a-InGaZnO4, In atom (bonded to 5 O; to 6 O without the defect; 2.43 Å from the defect) at an O vacancy (charge +2; the missing O was bonded to 2 In, 1 Ga and 1 Zn; nearest metals Ga at 2.1 Å, In at 2.4 Å, Zn at 2.6 Å, In at 2.8 Å and Zn at 3.2 Å) / r2SCAN meta-GGA (remark: such values missed their lab check, which had only other elements; a learned potential made the glass; includes a lasting rearrangement of the glass) / ¹¹⁵In NQCC (C_Q) 237 MHz / quadrupolar asymmetry parameter ηQ 0.60